DFT results

CuLi4Cl5 (space group R3m), mercury-on-lithium substitution (Hg_Li) (site 3 of 4), site fraction 1/16 | HSEsol | calculated largest gap near EF: 2.117 eV | calculated energy gap between occupied and unoccupied states: 0.708 eV | net spin magnetic moment per cell: 0.996 μB | largest local magnetic moment (spin contribution): 0.286 μB
Pb2CdSnTe4 (space group P4mm), (110) surface, 6.3 Å film | r²SCAN | CBM depth below vacuum: 3.96 eV